DFT results

PBEsol predicts that an atomically thin sheet of ordered Mg0.5Hg0.5Br2 has an EA of 4.8 eV.
rVV10 gives an atomically thin sheet of PbSe (-1% uniaxial strain in its plane, at right angles to a shortest lattice vector) an EA of 3.5 eV.
HSE06 gives an atomically thin sheet of Sb2PCl2I an EA of 3.9 eV.
LAK gives an atomically thin sheet of Hf3TiSSe7 (+4% biaxial strain in its plane) an EA of 5.3 eV.
PBE0 predicts that a sheet of GeF4 has an EA of 5.6 eV.
WC gives an atomically thin sheet of PbSnS2 (-0.75% biaxial strain in its plane) (remark: doubtful) an EA of 3.5 eV.
HSE06 predicts that an atomically thin sheet of Bi2InSbTe6 (+0.5% biaxial strain in its plane) (remark: doubtful: the step to a band edge, which was taken from another method's bands, may not hold here) has an EA of 4.5 eV.
PBEsol gives a sheet of SnPtSe4 an EA of 4.6 eV.
PBE+D3(BJ) predicts that an atomically thin sheet of CuTe2Cl has an EA of 4.1 eV.
PBEsol gives an atomically thin sheet of ordered In0.5Ga0.5Se (remark: doubtful) an EA of 4.5 eV.
LDA gives an atomically thin sheet of CdSnCl6 an EA of 5.3 eV.
LDA predicts that an atomically thin sheet of GeSb2SeTe3 (+3.6% uniaxial strain in its plane, at right angles to a shortest lattice vector, other dimensions held) (remark: doubtful) has an EA of 5.5 eV.
PBEsol gives an atomically thin sheet of NbReS4 an EA of 4.4 eV.
PBE0@PBE gives an atomically thin sheet of Bi2Sb4Se6Te3 an EA of 4.4 eV.
LDA predicts that an atomically thin sheet of InSb3Se2Te4 (on the lattice of BiSb3Se2Te4) (remark: doubtful) has an EA of 4.8 eV.
HSE06 predicts that a sheet of TiSe2 (on the lattice of SnSe2) has an EA of 5.2 eV.